r2SCAN+rVV10 run on Ba7Ag8C32 in Pmmm, #47 finished: density ρ = 4.64 g/cm^3, energy above the convex hull of competing phases = 34 meV atom⁻¹, cohesive energy = 6.25 eV per atom, electronic DOS g(EF) = 0.23 per eV per atom
r2SCAN+rVV10 run on KTl6MoP8O16F16 in C2/m, #12 (remark: the magnetic order is undecided) finished: net spin moment = 0.10 μB/atom
DFT (PBEsol) run on rock-salt ScN in Fm-3m, #225 finished: formation energy from the elements = -2.07 eV per atom [measured: formation enthalpy -313.8 kJ/mol (cubic, 298 K)]
hybrid DFT (HSE06) run on CsRhGeSe2S2 in R3 finished: computed direct gap Eg^dir = 2.14 eV, computed E_gap with SO coupling = 2.01 eV
DFT (r2SCAN) run on CoB in I41/amd finished: bulk modulus B = 309 GPa
DFT (r2SCAN) run on RbGa4O(OH)3F8 in Cm finished: density ρ = 3.69 g/cm^3, energy above the convex hull of competing phases = 51 meV atom⁻¹, cohesive energy = 4.20 eV per atom
DFT (r2SCAN) run on SnB6 in P-3m1, #164 finished: density ρ = 3.84 g/cm^3, cohesive energy = 5.67 eV per atom, electronic DOS g(EF) = 0.071 per eV per atom
r2SCAN+rVV10 run on Ba6Ti4O13(O2) in P4/nmm, #129 finished: atomic volume = 13.9 Å^3/atom
DFT (r2SCAN) run on K3Gd(BO3)2 in Pnma finished: density ρ = 3.69 g/cm^3, energy above the convex hull of competing phases = -46 meV atom⁻¹, cohesive energy = 5.67 eV per atom
DFT (r2SCAN) run on Gd8CuGa7O24 in P21/c, #14 finished: atomic volume = 11.2 Å^3/atom
r2SCAN+rVV10 run on stannite-type Cu2ZnGeTe4 finished: elongation of the equilibrium morphology = 1, flatness of the equilibrium crystal shape = 1.02, relative area of the most exposed facet family in the Wulff construction = 30 %, weighted surface energy of the Wulff shape = 0.53 J m⁻², E_form (5 nm NP) = -0.094 eV per atom, equilibrium crystal shape (ECS) sphericity Ψ = 0.96
DFT (r2SCAN) run on Ti3GeN2 in P63/mmc, #194 finished: net spin moment = 0.00 μB/atom
hybrid DFT (HSE06) run on CsCdScSeS2 in Cmc21, #36 finished: computed direct gap Eg^dir = 3.12 eV, density ρ = 4.25 g/cm^3
r2SCAN+rVV10 run on Sr6Mg2Sb2Te5 in P-3m1, #164 finished: bulk modulus B = 38 GPa
hybrid DFT (HSE06) run on LiY7Cu16O32 in P2, #3 (remark: the magnetic order is undecided) finished: maximum on-site magnetic moment = 0.71 Bohr magnetons, magnetization = 0.12 T, ferromagnetic stabilization energy relative to the lowest competing magnetic order = -0.2 meV per magnetic atom
vdW-DF-cx run on CsSi3BP4 in P21/m, #11 finished: atomic volume = 20.7 Å^3/atom